Computed values

Q: What does r²SCAN give for a (010) film of MgPdF4 (about 13 Å thick ({110} on the underlying tetragonal axes), with Br for the outermost F)?
A: The density of states within about 0.2 eV of the Fermi level is 0.779 states/eV per atom.